DFT results

With DFT-LDA, we obtain for GaAl3N3As in No. 156 (-0.8% equibiaxial strain in (0001)) a volume of 12.8 A^3/atom.
With DFT-LDA, we obtain for Ag2GeSiSe4 in Fmm2 a volume of 23.2 A^3/atom.
Calculations on Ta3Te in No. 223 with HSE06 hybrid DFT yield a density of states within about 0.2 eV of the Fermi energy of 0.463 states/eV per atom.
Calculations on Li2LaBiTe4 in No. 10 with DFT (PBEsol) (remark: doubtful) yield a mh* (harmonic average over directions) of 0.263 mₑ.
Calculations on MgZnCd2Te4 in No. 8 with r2SCAN meta-GGA yield a unit-cell edge length a of 15.08 Å, a lattice parameter b of 4.531 Å, a cell length c of 7.871 Å, a volumetric mass density of 5.171 g/cm3, an average nearest-neighbour interatomic distance of 2.734 Å and a conventional-cell β of 99.89 degrees.
With vdW-DF-cx, we obtain for 1T-NbSe2 in No. 164 (+1.5% [1-100] uniaxial strain) a density of states within about 0.2 eV of the Fermi energy of 0.612 states/eV per atom, a mean carrier speed at the Fermi energy of 4.474 10⁵ m/s, an energy relative to the unstrained structure of 1.866 meV/atom and a uniaxial stress σ (positive in tension) of 1.641 GPa.
Calculations on InGa2AlAs4 in No. 82 with HSE06 hybrid DFT yield a calculated electronic band gap of 1.44 eV.
Calculations on Y2NiGe in No. 38 with PET-OMat-S (machine-learned potential) yield a formation energy per atom of -0.69 eV per atom.
Calculations on CsHgF in P4/nmm with PBEsol+D3 yield a C33 of 65.45 GPa, a C44 of 8.83 GPa, a polycrystalline Poisson's ratio ν (Hill average) of 0.338, a vL (polycrystal) of 2.665 km s⁻¹, a transverse elastic wave velocity in the polycrystal of 1.320 km s⁻¹ and a ΘD (elastic) of 150.6 K.
With DFT (PBEsol), we obtain for Ba2LaRuO6 in R-3 (remark: not the ground state) a lowest zone-center optical phonon frequency (negative if imaginary) of 41.61 cm^-1.
With DD-r²SCANH+SOC, we obtain for CdSiCl6 in R-3 a calculated minimum direct band gap of 5.001 eV.
With DFT (PBEsol), we obtain for Cs2BiF6 in No. 164 a calculated electronic band gap of 0.00 eV.
With HSE06 hybrid DFT, we obtain for Sc2NiBi in No. 38 a calculated electronic band gap of 0.00 eV.
With DFT (PBEsol), we obtain for Fr3CsBr4I4 in Amm2 (remark: without LO-TO splitting) an ω_max(Γ) of 195 cm^-1.
With LDA (VWN), we obtain for SrRu2GeAs in I4mm a density of states within about 0.2 eV of the Fermi energy of 0.508 states/eV per atom.
Calculations on TiTa2Mn in P4/mmm with HSE06 hybrid DFT yield a lowest zone-center optical phonon frequency (negative if imaginary) of 106.3 cm^-1.